Relaxed structures from a DFT study of Si on C's site near the interface of SiO2 on 4H-SiC(11-20)

They can include metastable forms and reference structures, such as a clean host or a free molecule. Learned potentials proposed many of the starting structures, and made any amorphous part.

A periodic cell (C79H4O57Si107, charge +1, net moment 1 μB), relaxed in HSE06:
247
Lattice="10.6618 0 0 0 10.0772 0 0.455 0.5969 26.1351" pbc="T T T"
C 8.103 2.124 0.534
Si 2.817 0.172 0.619
C 2.845 2.093 0.567
Si 8.125 0.228 0.741
Si 4.582 5.206 0.715
C 4.566 7.094 0.651
C 10.069 7.235 0.744
Si 6.358 7.636 0.673
C 1.097 9.528 0.748
C 6.424 9.537 0.66
Si 1.039 2.648 0.762
Si 6.336 2.745 0.776
C 0.95 4.543 0.769
C 6.347 4.614 0.825
Si 9.937 5.365 0.78
Si 1.193 7.683 0.883
Si 9.037 2.74 2.129
Si 0.146 0.184 2.216
Si 5.468 0.157 2.184
Si 3.716 2.678 2.171
C 3.704 4.561 2.233
C 7.295 7.12 2.222
Si 3.739 7.725 2.236
Si 9.068 7.782 2.231
C 3.694 9.628 2.186
C 9.038 9.668 2.236
C 5.476 2.045 2.261
C 0.138 2.067 2.254
C 9.046 4.63 2.261
Si 1.932 5.171 2.273
Si 7.27 5.237 2.305
C 2.008 7.04 2.358
Si 2.822 0.177 3.728
C 2.815 2.068 3.724
C 8.156 2.096 3.713
C 1.053 9.617 3.748
C 6.383 9.623 3.731
Si 8.152 0.204 3.755
Si 1.035 2.688 3.777
Si 6.375 2.691 3.774
C 1.04 4.568 3.802
C 6.374 4.58 3.808
Si 4.604 5.207 3.764
Si 9.937 5.22 3.79
C 4.641 7.106 3.752
C 9.943 7.12 3.771
Si 1.06 7.727 3.799
Si 6.405 7.74 3.757
Si 0.161 0.174 5.284
Si 5.493 0.173 5.272
C 0.155 2.062 5.309
C 5.491 2.065 5.307
Si 3.714 2.69 5.267
Si 9.046 2.698 5.273
C 3.718 4.578 5.3
C 9.048 4.583 5.316
Si 1.945 5.208 5.31
Si 7.275 5.212 5.32
C 1.954 7.103 5.313
C 7.286 7.107 5.297
Si 3.728 7.73 5.27
Si 9.053 7.738 5.294
C 3.719 9.618 5.263
C 9.045 9.629 5.287
Si 2.834 0.173 6.793
Si 8.161 0.176 6.815
C 2.831 2.067 6.81
C 8.16 2.068 6.822
Si 1.054 2.688 6.832
Si 6.385 2.689 6.836
C 1.058 4.574 6.843
Si 4.617 5.21 6.825
Si 9.947 5.21 6.834
C 4.622 7.102 6.795
C 9.948 7.106 6.826
Si 1.061 7.73 6.819
Si 6.391 7.73 6.819
C 1.057 9.619 6.82
C 6.388 9.617 6.814
C 6.389 4.577 6.854
Si 3.727 2.696 8.339
C 1.956 7.1 8.335
Si 3.733 7.726 8.305
Si 9.046 7.728 8.342
C 3.728 9.616 8.322
C 9.055 9.615 8.35
Si 5.505 10.245 8.347
C 0.166 2.063 8.377
C 5.504 2.063 8.383
Si 9.056 2.686 8.358
C 3.737 4.58 8.369
C 9.061 4.572 8.37
Si 1.958 5.205 8.361
Si 7.288 5.206 8.374
C 7.282 7.099 8.363
Si 0.164 10.251 8.35
C 4.645 7.087 9.827
Si 1.033 7.726 9.828
Si 2.828 10.281 9.826
C 2.833 2.083 9.864
C 8.177 2.057 9.913
Si 1.061 2.683 9.908
Si 6.402 2.68 9.917
C 1.073 4.566 9.902
C 6.415 4.572 9.927
Si 4.639 5.197 9.902
Si 9.963 5.201 9.884
C 9.933 7.094 9.869
Si 6.41 7.722 9.897
C 1.063 9.617 9.883
C 6.407 9.608 9.888
Si 8.184 10.239 9.884
Si 3.637 7.805 11.192
C 1.914 7.087 11.302
C 3.717 9.665 11.318
Si 3.734 2.644 11.411
Si 9.079 2.678 11.438
C 9.099 4.565 11.437
Si 1.989 5.192 11.412
Si 9.11 7.72 11.418
C 9.09 9.604 11.418
Si 0.204 10.222 11.443
Si 5.512 10.237 11.408
C 10.842 2.041 11.482
C 5.52 2.053 11.471
C 3.765 4.551 11.455
Si 7.316 5.183 11.458
C 7.313 7.082 11.464
C 2.822 1.948 12.893
Si 10.04 5.198 12.928
Si 1.221 7.685 12.917
C 6.448 9.647 12.941
Si 2.878 10.133 12.93
Si 8.2 10.243 12.932
C 8.189 2.057 13
Si 6.411 2.639 13.036
Si 1.106 2.656 13.009
C 1.153 4.542 12.984
C 6.479 4.538 13.034
C 10.06 7.08 12.962
Si 6.556 7.782 13.024
C 1.099 9.559 13.016
Si 4.668 5.002 13.061
Si 4.255 7.368 13.257
C 2.55 6.951 14.091
C 3.916 9.286 14.261
Si 3.653 2.433 14.432
Si 9.093 2.728 14.45
Si 2.19 5.196 14.436
Si 9.13 7.731 14.423
C 9.092 9.559 14.419
C 9.159 4.643 14.496
Si 7.362 5.27 14.529
Si 5.536 10.133 14.514
Si 10.808 10.196 14.517
C 5.448 1.945 14.557
C 10.832 2.018 14.582
C 3.818 4.294 14.593
C 7.399 7.134 14.599
H 8.57 9.913 15.316
Si 3.38 7.969 15.411
H 2.976 1.852 15.614
O 1.188 5.163 15.739
O 10.168 7.067 15.79
O 6.303 9.448 15.801
O 0.479 2.482 15.945
O 5.577 2.578 15.865
O 6.457 4.957 15.853
Si 10.251 5.274 15.864
O 8.599 2.374 15.989
Si 5.048 4.151 16.007
O 4.793 7.339 16.025
O 0.524 9.531 15.995
Si 6.369 7.825 16.052
O 2.317 7.904 16.611
Si 0.723 8.064 16.621
Si 9.849 2.818 16.947
O 9.838 4.46 17.196
O 4.344 4.527 17.394
O 7.098 7.514 17.466
O 0.395 7.552 18.084
O 9.84 2.103 18.36
Si 4.314 4.42 19.004
Si 7.048 8.142 18.978
O 5.538 8.745 19.049
O 8.348 9.125 19.087
O 2.807 8.249 19.245
O 3.857 2.943 19.381
Si 1.226 7.978 19.439
O 5.813 4.65 19.535
O 3.787 0.452 19.607
O 7.716 2.876 19.705
O 3.307 5.487 19.674
Si 9.216 2.336 19.847
Si 4.135 8.99 19.822
O 0.39 9.316 19.78
O 7.247 7.152 20.22
Si 9.491 9.494 20.199
Si 3.242 1.78 20.285
O 1.637 1.949 20.294
O 1.108 6.731 20.45
O 9.226 0.935 20.612
Si 6.761 3.844 20.566
O 10.135 3.319 20.724
Si 2.306 5.746 20.934
Si 0.922 2.961 21.335
O 1.718 4.355 21.444
O 7.671 4.896 21.357
O 4.338 8.594 21.368
O 9.407 8.592 21.498
O 5.879 3.075 21.643
Si 7.179 6.391 21.645
O 3.665 1.817 21.837
O 3.072 6.44 22.168
O 5.657 6.437 22.167
Si 4.369 7.364 22.419
Si 4.984 2.22 22.659
O 0.937 2.274 22.804
O 8.109 6.946 22.84
Si 8.857 8.366 22.975
O 5.804 0.916 23.077
O 7.802 9.503 23.349
O 4.42 7.946 23.91
Si 7.093 0.695 24.019
O 8.025 2.022 23.956
O 4.577 3.032 23.979
O 10.105 8.315 23.998
O 10.021 3.754 24.072
Si 0.837 3.117 24.182
O 2.212 3.993 24.338
O 7.591 4.56 24.463
Si 8.625 3.293 24.767
Si 3.646 3.695 25.106
Si 3.97 8.372 25.387
Si 10.312 9.007 25.435
O 4.304 5.125 25.538
Si 7.785 5.799 25.518
O 7.469 7.422 25.488
O 0.985 9.966 25.541
O 3.872 10.005 25.48
O 6.434 10.567 25.497
O 9.163 10.139 25.561
O 0.759 2.451 25.655
H 6.005 2.936 25.746
O 9.393 5.66 25.683
O 2.486 7.755 25.7
H 1.928 5.539 26.032

A periodic cell (C79H4O57Si107), relaxed in HSE06:
247
Lattice="10.6618 0 0 0 10.0772 0 0.455 0.5969 26.1351" pbc="T T T"
C 8.11 2.124 0.532
Si 2.813 0.164 0.618
C 2.835 2.085 0.587
C 4.563 7.087 0.647
C 6.427 9.532 0.631
Si 8.128 0.223 0.728
Si 4.582 5.196 0.713
C 10.066 7.232 0.745
Si 6.357 7.632 0.667
C 1.092 9.525 0.747
Si 1.035 2.648 0.776
Si 6.34 2.741 0.773
C 0.95 4.543 0.78
C 6.349 4.61 0.823
Si 9.937 5.364 0.788
Si 1.189 7.682 0.889
Si 9.035 2.742 2.136
Si 0.143 0.186 2.218
Si 5.465 0.161 2.165
Si 3.712 2.68 2.179
C 3.701 4.564 2.235
C 7.29 7.121 2.219
Si 3.737 7.725 2.236
Si 9.065 7.785 2.233
C 3.691 9.629 2.183
C 9.034 9.672 2.23
C 5.475 2.049 2.257
C 0.133 2.07 2.265
C 9.044 4.633 2.268
Si 1.93 5.175 2.284
Si 7.267 5.239 2.308
C 2.004 7.045 2.367
Si 2.82 0.183 3.729
C 2.811 2.075 3.73
C 8.151 2.104 3.715
C 6.379 9.631 3.718
Si 8.148 0.211 3.752
Si 1.031 2.696 3.789
Si 6.37 2.698 3.775
C 1.037 4.578 3.813
C 6.369 4.588 3.809
Si 4.599 5.215 3.771
Si 9.932 5.229 3.799
C 4.636 7.114 3.755
C 9.939 7.129 3.774
Si 1.057 7.736 3.813
Si 6.402 7.748 3.756
C 1.049 9.625 3.751
Si 0.158 0.187 5.292
Si 5.489 0.186 5.267
C 0.15 2.077 5.318
C 5.485 2.078 5.305
Si 3.708 2.703 5.277
Si 9.04 2.712 5.281
C 3.711 4.593 5.307
C 9.042 4.598 5.322
Si 1.938 5.222 5.328
Si 7.268 5.226 5.326
C 1.948 7.117 5.332
C 7.281 7.121 5.295
Si 3.724 7.743 5.28
Si 9.05 7.752 5.301
C 3.715 9.631 5.261
C 9.04 9.643 5.284
Si 2.829 0.191 6.795
Si 8.157 0.194 6.818
C 2.823 2.086 6.815
C 8.152 2.087 6.823
Si 1.045 2.708 6.849
Si 6.376 2.708 6.84
Si 4.607 5.23 6.84
Si 9.938 5.23 6.848
C 4.616 7.122 6.802
C 9.943 7.126 6.832
Si 1.057 7.749 6.85
Si 6.387 7.748 6.822
C 1.052 9.638 6.826
C 6.384 9.636 6.805
C 1.05 4.596 6.861
C 6.38 4.596 6.856
Si 5.499 0.192 8.342
Si 3.728 7.749 8.323
C 3.724 9.641 8.315
C 9.05 9.64 8.347
Si 0.16 0.196 8.363
C 0.156 2.089 8.39
C 5.492 2.088 8.378
Si 3.715 2.722 8.35
Si 9.044 2.712 8.367
C 3.723 4.604 8.381
C 9.048 4.599 8.378
Si 1.945 5.23 8.392
Si 7.274 5.231 8.384
C 1.953 7.126 8.378
C 7.276 7.124 8.357
Si 9.047 7.752 8.355
Si 2.822 0.235 9.822
C 4.628 7.114 9.84
C 2.817 2.115 9.869
C 8.162 2.087 9.91
Si 1.046 2.721 9.932
Si 6.384 2.712 9.919
C 1.056 4.603 9.931
C 6.392 4.602 9.928
Si 4.614 5.225 9.929
Si 9.944 5.234 9.904
C 9.946 7.125 9.872
Si 6.403 7.749 9.897
Si 1.039 7.755 9.895
C 1.062 9.649 9.89
C 6.401 9.637 9.873
Si 8.179 10.269 9.887
Si 3.628 7.834 11.228
C 3.71 9.696 11.297
Si 3.709 2.687 11.425
Si 9.057 2.719 11.444
C 9.068 4.601 11.444
C 1.903 7.125 11.424
C 7.349 7.118 11.413
Si 9.119 7.751 11.42
C 9.1 9.642 11.404
Si 0.202 10.267 11.45
Si 5.509 10.274 11.395
C 5.491 2.089 11.456
C 10.827 2.092 11.503
C 3.728 4.589 11.482
Si 1.959 5.232 11.467
Si 7.282 5.226 11.465
C 2.792 1.978 12.901
C 6.496 9.713 12.891
Si 2.86 10.156 12.899
Si 8.219 10.288 12.924
C 8.154 2.097 12.978
Si 6.37 2.69 13.02
C 1.128 4.617 13.044
C 6.386 4.597 13.027
Si 9.992 5.232 12.96
C 10.006 7.114 12.969
Si 6.619 7.849 12.957
C 1.079 9.606 13.004
Si 1.077 2.708 13.061
Si 4.552 5.101 13.126
Si 1.131 7.733 13.051
Si 4.477 7.451 13.2
C 3.992 9.227 14.098
Si 3.593 2.486 14.45
Si 9.039 2.74 14.439
C 9.066 9.567 14.412
Si 5.565 10.156 14.441
C 5.388 1.98 14.53
C 9.074 4.621 14.478
Si 7.312 5.299 14.502
C 7.374 7.159 14.54
Si 9.107 7.71 14.489
Si 10.78 10.201 14.516
C 10.781 2.026 14.607
Si 2.028 5.282 14.623
C 3.71 4.368 14.654
C 2.009 7.168 14.695
H 8.565 9.951 15.308
Si 3.52 8.12 15.414
H 2.928 1.859 15.615
O 5.527 2.604 15.843
O 0.989 4.945 15.828
O 6.423 4.979 15.84
O 9.874 6.942 15.793
O 6.275 9.467 15.76
Si 10.068 5.29 15.909
O 4.852 7.297 15.93
O 0.544 9.442 15.904
O 8.499 2.337 15.953
O 0.375 2.398 16.007
Si 5.015 4.183 16.004
Si 6.405 7.837 15.99
Si 1.29 8.047 16.274
O 2.767 8.686 16.707
Si 9.72 2.794 16.945
O 9.619 4.419 17.209
O 4.36 4.5 17.43
O 7.095 7.52 17.423
O 0.946 7.239 17.64
O 9.714 2.078 18.359
Si 7.073 8.109 18.944
Si 4.433 4.262 19.016
O 5.607 8.792 19.05
Si 1.393 7.685 19.137
O 8.396 9.042 19.088
O 3.96 2.774 19.344
O 2.979 7.969 19.271
O 5.969 4.427 19.463
O 0.436 8.951 19.454
O 3.644 10.375 19.579
O 3.494 5.3 19.797
Si 4.182 8.897 19.805
Si 9.277 2.183 19.91
O 7.727 2.572 20.033
Si 9.656 9.298 20.089
O 1.156 6.463 20.174
O 7.213 7.082 20.174
Si 3.258 1.671 20.261
O 1.668 1.922 20.298
O 9.564 0.75 20.55
Si 6.81 3.733 20.655
O 10.159 3.23 20.759
Si 2.358 5.647 20.896
Si 0.957 2.908 21.36
O 7.7 4.863 21.362
O 9.593 8.456 21.445
O 4.433 8.576 21.369
O 1.756 4.295 21.506
Si 7.163 6.354 21.616
O 3.712 1.695 21.808
O 5.798 3.184 21.758
O 3.02 6.486 22.109
O 5.64 6.372 22.161
Si 4.366 7.335 22.397
Si 4.974 2.167 22.675
O 0.97 2.228 22.839
O 8.082 6.977 22.789
Si 8.93 8.344 22.893
O 5.878 0.901 23.032
O 7.931 9.549 23.229
O 4.401 7.905 23.902
Si 7.167 0.674 23.973
O 8.062 2.026 23.953
O 4.512 2.895 24.028
O 10.117 8.278 23.994
O 10.041 3.758 24.07
Si 0.85 3.106 24.19
O 2.212 3.997 24.36
O 7.603 4.562 24.459
Si 8.644 3.3 24.766
Si 3.638 3.664 25.126
Si 3.967 8.359 25.377
Si 10.31 8.99 25.423
O 6.471 10.509 25.436
O 4.325 5.089 25.534
Si 7.787 5.798 25.518
O 7.468 7.42 25.482
O 0.978 9.959 25.54
O 3.874 9.994 25.479
O 9.16 10.125 25.546
O 0.757 2.449 25.669
H 6.019 2.913 25.74
O 9.395 5.655 25.689
O 2.483 7.751 25.707
H 1.928 5.535 26.042

A periodic cell (C79H4O57Si107, charge -1, net moment 1 μB), relaxed in HSE06:
247
Lattice="10.6618 0 0 0 10.0772 0 0.455 0.5969 26.1351" pbc="T T T"
C 8.106 2.12 0.534
Si 2.81 0.158 0.621
C 2.832 2.08 0.584
C 4.56 7.082 0.647
C 6.423 9.527 0.635
Si 8.124 0.218 0.733
Si 4.579 5.191 0.716
C 10.063 7.227 0.748
Si 6.353 7.627 0.67
C 1.089 9.519 0.749
Si 1.031 2.642 0.773
Si 6.336 2.736 0.775
C 0.946 4.538 0.779
C 6.345 4.606 0.824
Si 9.933 5.359 0.791
Si 1.187 7.676 0.891
Si 9.031 2.736 2.14
Si 0.14 0.179 2.222
Si 5.462 0.154 2.171
Si 3.708 2.674 2.181
C 3.698 4.558 2.234
C 7.287 7.115 2.22
Si 3.734 7.719 2.24
Si 9.062 7.779 2.238
C 3.688 9.623 2.184
C 9.03 9.665 2.232
C 5.471 2.043 2.257
C 0.13 2.063 2.262
C 9.04 4.627 2.268
Si 1.926 5.168 2.287
Si 7.263 5.233 2.312
C 2.001 7.038 2.367
Si 2.817 0.176 3.736
C 2.807 2.068 3.728
C 8.147 2.097 3.714
C 6.375 9.624 3.72
Si 8.144 0.204 3.759
Si 1.027 2.689 3.791
Si 6.366 2.691 3.78
C 1.034 4.57 3.811
C 6.365 4.58 3.809
Si 4.595 5.208 3.774
Si 9.928 5.222 3.804
C 4.632 7.107 3.756
C 9.935 7.122 3.775
Si 1.054 7.728 3.817
Si 6.397 7.741 3.762
C 1.045 9.617 3.752
Si 0.153 0.178 5.298
Si 5.484 0.177 5.276
C 0.146 2.068 5.315
C 5.481 2.07 5.305
Si 3.703 2.695 5.28
Si 9.036 2.703 5.286
C 3.708 4.584 5.304
C 9.038 4.59 5.321
Si 1.934 5.213 5.332
Si 7.263 5.218 5.332
C 1.944 7.109 5.332
C 7.276 7.114 5.297
Si 3.72 7.734 5.289
Si 9.046 7.744 5.307
C 3.71 9.623 5.264
C 9.036 9.635 5.285
Si 2.825 0.181 6.807
Si 8.151 0.185 6.827
C 2.818 2.076 6.811
C 8.147 2.078 6.822
Si 6.372 2.699 6.846
Si 4.603 5.22 6.843
C 4.61 7.112 6.808
C 9.938 7.117 6.832
Si 6.381 7.739 6.831
C 1.047 9.628 6.826
C 6.378 9.628 6.808
Si 1.041 2.698 6.853
C 1.046 4.587 6.857
C 6.376 4.588 6.854
Si 9.934 5.221 6.853
Si 1.053 7.739 6.856
Si 3.724 7.738 8.343
C 3.719 9.628 8.321
C 9.044 9.631 8.35
C 0.151 2.079 8.386
C 5.488 2.078 8.377
Si 3.71 2.708 8.355
Si 9.04 2.702 8.372
C 3.72 4.593 8.374
C 9.044 4.59 8.374
Si 1.944 5.221 8.394
Si 7.269 5.223 8.39
C 1.948 7.116 8.376
C 7.269 7.116 8.36
Si 9.041 7.742 8.364
Si 0.155 10.262 8.371
Si 5.493 10.258 8.357
Si 2.82 10.286 9.843
C 2.811 2.086 9.858
C 8.157 2.078 9.907
Si 1.046 2.707 9.934
Si 6.379 2.702 9.928
C 1.054 4.591 9.922
C 6.389 4.594 9.924
Si 4.61 5.218 9.931
Si 9.945 5.224 9.906
C 4.617 7.11 9.858
C 9.942 7.115 9.871
Si 1.038 7.743 9.903
Si 6.393 7.74 9.912
C 1.054 9.636 9.89
C 6.392 9.628 9.882
Si 8.169 10.258 9.898
Si 3.635 7.818 11.298
C 3.703 9.684 11.328
Si 3.701 2.669 11.412
Si 9.058 2.708 11.445
C 3.718 4.543 11.44
C 9.069 4.592 11.436
C 1.9 7.115 11.42
C 7.341 7.117 11.418
Si 9.107 7.743 11.425
C 9.09 9.632 11.405
Si 5.497 10.261 11.42
C 5.49 2.077 11.457
C 10.826 2.086 11.495
Si 1.963 5.222 11.463
Si 7.285 5.223 11.466
Si 10.856 10.259 11.456
C 2.784 2.011 12.887
C 6.468 9.704 12.917
Si 2.853 10.202 12.937
Si 8.205 10.262 12.938
C 8.165 2.07 12.972
Si 6.392 2.684 13.019
C 1.124 4.619 13.032
C 6.422 4.56 13.012
Si 9.993 5.232 12.954
C 10 7.111 12.961
Si 1.126 7.736 13.046
Si 6.568 7.836 12.972
C 1.074 9.61 12.993
Si 1.079 2.718 13.055
Si 4.587 5.031 13.059
Si 4.472 7.264 13.239
C 3.891 9.551 14.268
Si 3.604 2.483 14.448
Si 9.044 2.73 14.43
C 9.081 9.558 14.421
C 5.421 2.032 14.535
C 9.076 4.61 14.468
Si 7.315 5.305 14.491
C 7.373 7.165 14.53
Si 9.104 7.702 14.487
Si 5.544 10.219 14.481
Si 10.796 10.195 14.517
C 10.787 2.023 14.599
C 3.718 4.371 14.625
Si 2.041 5.3 14.601
C 1.977 7.184 14.673
Si 3.577 8.125 15.295
H 8.572 9.937 15.314
H 2.929 1.901 15.625
O 5.552 2.653 15.847
O 0.998 4.951 15.809
O 6.427 5.009 15.834
O 9.836 6.921 15.793
O 6.321 9.502 15.755
O 8.508 2.332 15.949
Si 10.074 5.288 15.893
O 0.589 9.458 15.905
O 0.384 2.398 16
Si 5.013 4.221 15.976
O 4.884 7.351 16.003
Si 6.421 7.871 15.985
Si 1.353 8.058 16.253
O 2.832 8.593 16.682
Si 9.732 2.794 16.931
O 9.635 4.415 17.202
O 4.36 4.529 17.414
O 7.146 7.561 17.418
O 0.929 7.275 17.628
O 9.722 2.081 18.353
Si 7.093 8.134 18.93
Si 4.438 4.283 18.991
Si 1.393 7.704 19.114
O 5.622 8.804 19.06
O 8.401 9.083 19.113
O 3.971 2.794 19.333
O 2.979 7.982 19.284
O 5.971 4.441 19.46
O 0.45 8.974 19.471
O 3.651 10.392 19.567
O 3.501 5.313 19.79
Si 4.188 8.912 19.791
Si 9.289 2.201 19.898
O 7.737 2.585 20.03
Si 9.671 9.327 20.097
Si 3.267 1.689 20.241
O 1.156 6.477 20.155
O 7.237 7.098 20.161
O 1.677 1.947 20.286
O 9.586 0.779 20.566
Si 6.814 3.744 20.644
O 10.167 3.257 20.745
Si 2.36 5.669 20.876
Si 0.964 2.933 21.345
O 7.7 4.875 21.358
O 4.433 8.604 21.366
O 1.762 4.319 21.502
O 9.604 8.485 21.456
Si 7.168 6.37 21.596
O 3.717 1.71 21.793
O 5.813 3.188 21.758
O 5.645 6.397 22.144
O 3.023 6.506 22.095
Si 4.367 7.356 22.381
Si 4.976 2.176 22.666
O 0.972 2.247 22.824
O 8.087 6.983 22.779
Si 8.929 8.35 22.893
O 5.873 0.906 23.035
O 7.922 9.548 23.239
O 4.399 7.908 23.897
Si 7.159 0.675 23.976
O 8.06 2.024 23.956
O 4.509 2.901 24.02
O 10.112 8.276 23.999
O 10.037 3.757 24.072
Si 0.849 3.11 24.183
O 2.21 4.002 24.36
O 7.601 4.559 24.461
Si 8.641 3.297 24.77
Si 3.636 3.662 25.124
Si 3.965 8.355 25.374
Si 10.306 8.986 25.428
O 6.467 10.511 25.44
O 4.324 5.086 25.534
Si 7.784 5.795 25.521
O 7.464 7.415 25.483
O 0.974 9.954 25.542
O 3.871 9.99 25.48
O 9.158 10.122 25.551
O 0.758 2.446 25.659
H 6.017 2.912 25.74
O 9.391 5.652 25.691
O 2.48 7.747 25.706
H 1.923 5.53 26.042

A periodic cell (C79H4O57Si107, charge -2), relaxed in HSE06:
247
Lattice="10.6618 0 0 0 10.0772 0 0.455 0.5969 26.1351" pbc="T T T"
C 8.109 2.119 0.535
Si 2.814 0.157 0.624
C 2.836 2.079 0.584
C 4.562 7.081 0.645
C 6.425 9.527 0.636
Si 8.127 0.217 0.737
Si 4.582 5.19 0.718
C 10.067 7.226 0.749
Si 6.356 7.626 0.672
Si 1.034 2.639 0.772
Si 6.339 2.735 0.778
C 0.948 4.536 0.779
C 6.349 4.605 0.825
Si 9.936 5.358 0.795
C 1.092 9.518 0.75
Si 1.191 7.675 0.893
Si 9.034 2.734 2.144
Si 0.143 0.176 2.226
Si 5.465 0.152 2.175
Si 3.71 2.671 2.184
C 3.701 4.556 2.233
C 7.289 7.114 2.22
Si 3.737 7.717 2.243
Si 9.065 7.777 2.241
C 3.691 9.621 2.185
C 9.033 9.664 2.234
C 5.474 2.041 2.256
C 0.133 2.061 2.26
C 9.043 4.625 2.268
Si 1.929 5.166 2.289
Si 7.266 5.231 2.315
C 2.004 7.036 2.366
Si 2.82 0.173 3.741
C 2.81 2.065 3.727
C 8.15 2.094 3.714
C 6.377 9.622 3.721
Si 8.147 0.201 3.764
Si 1.03 2.686 3.794
Si 6.368 2.688 3.784
C 1.036 4.567 3.81
C 6.368 4.578 3.808
Si 4.598 5.206 3.778
Si 9.931 5.219 3.808
C 4.635 7.105 3.756
C 9.938 7.12 3.774
Si 1.057 7.725 3.821
Si 6.4 7.738 3.766
C 1.048 9.615 3.752
Si 0.156 0.175 5.304
Si 5.486 0.174 5.284
C 0.148 2.065 5.314
C 5.483 2.067 5.304
Si 3.705 2.691 5.286
Si 9.038 2.7 5.291
C 3.71 4.581 5.302
C 9.041 4.587 5.32
Si 1.937 5.21 5.336
Si 7.266 5.215 5.336
C 1.947 7.105 5.331
C 7.279 7.111 5.295
Si 3.723 7.731 5.296
Si 9.048 7.74 5.312
C 3.712 9.62 5.266
C 9.038 9.632 5.286
Si 2.827 0.176 6.818
Si 8.153 0.181 6.834
C 2.82 2.071 6.81
C 8.149 2.074 6.821
Si 4.606 5.216 6.849
C 4.613 7.108 6.808
C 9.941 7.113 6.83
Si 6.383 7.735 6.837
C 1.049 9.624 6.827
C 6.38 9.624 6.81
Si 1.043 2.694 6.859
Si 6.373 2.695 6.853
C 1.049 4.583 6.855
C 6.379 4.583 6.852
Si 9.937 5.217 6.858
Si 1.056 7.735 6.862
C 3.72 9.622 8.326
C 0.153 2.074 8.384
C 5.489 2.073 8.377
Si 3.711 2.701 8.364
Si 9.042 2.698 8.379
C 3.723 4.588 8.37
C 9.047 4.585 8.372
Si 1.948 5.216 8.399
Si 7.272 5.219 8.395
C 1.952 7.111 8.373
C 7.271 7.112 8.358
Si 3.728 7.733 8.355
Si 9.043 7.737 8.37
C 9.045 9.627 8.351
Si 0.158 10.257 8.38
Si 5.493 10.253 8.368
C 2.813 2.073 9.857
C 8.158 2.073 9.905
Si 1.051 2.701 9.94
Si 6.379 2.696 9.937
C 1.059 4.585 9.918
C 6.392 4.588 9.92
Si 4.613 5.216 9.934
Si 9.951 5.22 9.909
C 4.618 7.107 9.862
C 9.949 7.11 9.867
Si 1.045 7.738 9.911
Si 6.392 7.736 9.919
C 1.054 9.63 9.892
C 6.39 9.624 9.886
Si 2.824 10.271 9.867
Si 8.166 10.253 9.908
Si 3.65 7.805 11.339
Si 3.7 2.663 11.419
Si 9.061 2.7 11.449
C 3.72 4.527 11.423
C 9.073 4.586 11.43
C 1.905 7.11 11.419
C 7.349 7.115 11.408
Si 9.106 7.74 11.424
C 9.086 9.628 11.409
C 3.701 9.673 11.353
Si 5.49 10.252 11.442
C 5.492 2.071 11.46
C 10.827 2.083 11.491
Si 1.971 5.219 11.465
Si 7.291 5.223 11.465
Si 10.857 10.255 11.466
C 2.78 2.029 12.884
Si 9.998 5.232 12.949
C 6.449 9.695 12.934
C 8.171 2.055 12.969
Si 6.401 2.682 13.024
C 6.444 4.547 13
C 1.123 4.619 13.025
Si 4.607 5 13.035
C 9.995 7.108 12.95
Si 1.121 7.739 13.045
Si 6.551 7.824 12.966
C 1.075 9.611 12.988
Si 2.863 10.224 12.996
Si 8.193 10.246 12.954
Si 1.086 2.722 13.056
Si 4.487 7.183 13.262
Si 9.047 2.723 14.424
C 9.094 9.553 14.428
C 3.791 9.767 14.428
C 5.437 2.06 14.535
Si 3.597 2.447 14.475
C 9.081 4.603 14.461
Si 7.32 5.311 14.482
C 7.378 7.169 14.519
Si 9.107 7.697 14.483
Si 5.489 10.248 14.506
Si 10.814 10.19 14.52
C 10.79 2.02 14.597
C 3.726 4.371 14.603
Si 2.052 5.312 14.59
C 1.941 7.19 14.651
Si 3.627 8.124 15.192
H 8.579 9.924 15.32
H 2.88 2.043 15.692
O 6.343 9.527 15.741
O 1.007 4.948 15.8
O 6.435 5.018 15.826
O 9.811 6.906 15.794
O 8.508 2.332 15.948
O 5.566 2.675 15.854
Si 5.012 4.239 15.95
Si 10.083 5.286 15.882
O 0.619 9.466 15.91
O 0.384 2.395 16.001
O 4.915 7.383 16.047
Si 6.432 7.898 15.974
Si 1.4 8.062 16.225
O 2.882 8.515 16.656
Si 9.734 2.797 16.921
O 9.644 4.415 17.199
O 4.37 4.545 17.403
O 7.19 7.6 17.408
O 0.922 7.302 17.615
O 9.719 2.087 18.351
Si 7.117 8.158 18.915
Si 4.451 4.295 18.97
Si 1.405 7.719 19.086
O 5.646 8.825 19.071
O 8.418 9.114 19.13
O 3.997 2.804 19.329
O 2.994 7.986 19.285
O 5.981 4.454 19.461
O 0.476 8.993 19.482
O 3.654 10.402 19.558
O 3.513 5.313 19.787
Si 4.2 8.923 19.774
Si 9.299 2.214 19.894
O 7.745 2.59 20.046
O 1.166 6.492 20.137
O 7.262 7.114 20.147
Si 9.697 9.349 20.099
Si 3.28 1.703 20.227
O 1.693 1.975 20.277
O 9.614 0.801 20.576
Si 6.82 3.755 20.643
O 10.175 3.278 20.736
Si 2.368 5.688 20.858
Si 0.973 2.957 21.333
O 7.705 4.888 21.357
O 4.437 8.628 21.36
O 1.764 4.345 21.504
O 9.625 8.508 21.463
Si 7.179 6.388 21.578
O 3.728 1.718 21.783
O 5.824 3.203 21.766
O 5.657 6.423 22.131
O 3.032 6.522 22.082
Si 4.373 7.375 22.367
Si 4.982 2.184 22.659
O 0.98 2.265 22.814
O 8.098 6.992 22.768
Si 8.939 8.359 22.889
O 5.878 0.915 23.035
O 7.927 9.551 23.243
O 4.401 7.915 23.892
Si 7.163 0.679 23.976
O 8.067 2.026 23.959
O 4.509 2.9 24.018
O 10.114 8.277 24.004
O 10.041 3.761 24.074
Si 0.855 3.116 24.178
O 2.216 4.008 24.361
O 7.606 4.56 24.462
Si 8.646 3.299 24.773
Si 3.64 3.662 25.125
Si 3.968 8.354 25.371
Si 10.309 8.985 25.432
O 6.47 10.513 25.441
O 4.33 5.085 25.534
Si 7.787 5.795 25.524
O 7.466 7.415 25.482
O 0.977 9.954 25.543
O 3.873 9.989 25.481
O 9.162 10.122 25.554
O 0.766 2.447 25.652
H 6.021 2.914 25.74
O 9.395 5.654 25.692
O 2.483 7.747 25.704
H 1.925 5.53 26.042
